Compound & Symmetry & Theory & Theoretical largest spacing between adjacent energy levels near the Fermi level [eV] & Theoretical ε(lowest unoccupied) − ε(highest occupied) [eV] \\
\hline
Na₂PtC₂ & P3̄m1 & HSE06@PBE & 1.065 & 1.065 \\